Compound & Case & Functional & Bulk modulus B$_{0}$ [GPa] & experimental value \\
\hline
tetragonal rutile tin dioxide & initially in the rutile phase & r²SCAN & 207 & bulk modulus = 205 GPa \\